Simulation summary

C at the Σ3(112)[1-10] symmetric tilt GB in fcc Rh (interstitial impurity, 5.65 impurity atoms per nm²) was studied in r2SCAN (remark: the solute changed the boundary's structure), where its d_min(C-Rh) equals 2.00 Å, its net Bader charge of the C solute atom equals -0.55 e and its normal expansion relative to the clean grain boundary equals 0.22 Å.